Compound  Space group  System  Method  Remark  Result
FeNaGe2O6 pyroxene  -  neutral O vacancy defect (Vac_O) (2-fold site), 40-atom cell, from the pure elements  r2SCAN  not the ground state  E_f 3.5 eV
Ni5Pd(10-10) slab  P-3m1  11.0 Å film  MACE-MPA-0 (machine-learned potential)  -  surface energy σ 2.2 J/m2
Rb2PoBr6  Fm-3m  substitutional Te on the Po site (Te_Po), 1 in 4  LDA  -  calculated width of the largest electronic gap close to E_F 2.079 eV; calculated occupied-unoccupied gap 2.079 eV
Hf6GaSb2  P-62m  (10-10) surface, 19.4 Å film  r2SCAN-L  -  workfunction 3.8 eV
HfTiRu6C  F-43m  -  MS-B86bl  -  formation enthalpy -0.3 eV/atom
Cu2MgSiTe3S  Pc  -  MACE-MPA-0 (machine-learned potential)  -  bulk modulus B 50 GPa
Pt2La3Ge2  Immm  -  PBEsol  -  calculated E_gap 0.0 eV
Zr2SeTe2S  Cm  -  rVV10  -  V/N 28 Å³/atom
FeTaTe2  P3m1  2D sheet, 1 layer  r2SCAN+rVV10  -  workfunction 4.4 eV
SrAg6As2  P4/mmm  In substituting for Ag (site 1 of 3), 1 in 24  WC  doubtful: it includes the strain energy of another functional's geometry  substitution energy E_sub -0.4 eV
antiperovskite InCo3N  -  substitutional Cd on the In site (Cd_In), 1 in 7  r2SCAN  -  DOS within ~0.4 eV of E_F 0.409 states/eV per atom; spin polarisation in the vicinity of the Fermi level -52.87 %; total spin moment m_s of the cell 23.63 Bohr magnetons; largest on-site spin moment 1.166 Bohr magnetons
CoTiAs  Pnma  -  r2SCAN+rVV10  -  V/N 13 Å³/atom